Formula	Space group	Functional	Energy of formation [eV/atom]
Ru3Cu	Pmm2	r2SCAN meta-GGA	0.23